SrIn5 (No. 191), +3.38% shear strain between [11-20] and [0001]; PBEsol; calculated VBM–CBM gap 0.00 eV
Mg2AuSn (No. 123); PET-MAD-S 1.6 (machine-learned potential); bulk modulus B 58 GPa
TiAuZnIn (No. 216); PBEsol; electronic density of states near the Fermi level (within about 0.2 eV) 0.883 states/eV per atom; Fermi-surface average of vF 2.150 10⁵ m/s; Hill shear modulus 19.94 GPa; VRH Young's modulus 56.73 GPa; elastic stiffness c11 127.4 GPa; elastic stiffness c12 119.0 GPa
SrLaS2F (No. 129); HISS+SOC; electron effective mass m* 0.44 m_0